r²SCAN with spin–orbit coupling predicts that Pb1 Se4 Tl2 Zr1 (C2/c) (remark: The undoped crystal's own electrons and holes change the coefficient by 10 μV/K or more up to 10¹⁸ per cm³ at 900 K, and the second set's often at heavier doping and lower temperature too. Those values hang on the gap, and on giving electrons and holes the same relaxation time. r2SCAN usually makes a gap too narrow. HSE06 gives these bands a gap of 0.82 eV) has a Seebeck coefficient along the most conductive principal axis at room temperature without doping of 175 uV/K, a Seebeck coefficient along the most conductive principal axis at 600 K without doping of 120 uV/K, a Seebeck coefficient along the most conductive principal axis at 900 K without doping of 151 uV/K, an undoped Seebeck coefficient along the second-best conducting direction at room temperature of 75 uV/K, an undoped Seebeck coefficient along the second-best conducting direction at 600 K of 72 uV/K and an undoped Seebeck coefficient along the second-best conducting direction at 900 K of 100 uV/K.

r²SCAN with spin–orbit coupling gives Ba1 P2 Pd2 (P4/mmm) (remark: The undoped crystal's own electrons and holes change the coefficient by 10 μV/K or more up to 10²¹ per cm³ at 300 K, up to 10²¹ at 600 K and up to 10²¹ at 900 K, and the second set's often at heavier doping and lower temperature too. Those values, of which some even have their sign reversed, hang on the overlap, and on giving electrons and holes the same relaxation time. r2SCAN can close a real gap) a S_undoped(300 K) of -1 uV/K, a S_undoped(600 K) of -4 uV/K and a S_undoped(900 K) of -7 uV/K.